First-principles data

formula & space group & functional & result \\
\hline
rhombohedral C$_{18}$H$_{12}$Br$_5$Fe$_2$N$_6$S$_6$ & R3 & r2SCAN+rVV10 & mean Bader basin volume (Fe) 10.2 Å³; mean Bader basin volume (C) 11.0 Å³; mean Bader basin volume (N) 11.4 Å³; mean Bader basin volume (H) 5.5 Å³; mean Bader basin volume (S) 25.4 Å³; mean Bader basin volume (Br) 41.2 Å³ \\
orthorhombic AsAuLa$_2$ & Cmcm & r2SCAN+rVV10 & nearest neighbours (La–As) 2.98 Å; nearest neighbours (Au–Au) 3.02 Å \\
Ruddlesden-Popper Co$_2$O$_7$Sr$_3$ & - & r2SCAN+U & daylight through a 10 nm film 50 %; width of hyperbolic range 0.21 eV; mean interband ε2 from 800 to 2500 nm 7.6 \\
Ba3Au4In7 & C2/m & r2SCAN & elastic constant (C44) 21.5 GPa; elastic constant (C55) 14.6 GPa; elastic constant (C66) 13.7 GPa; elastic constant (C15) 0.6 GPa; elastic constant (C25) -12.4 GPa; elastic constant (C35) 4.7 GPa \\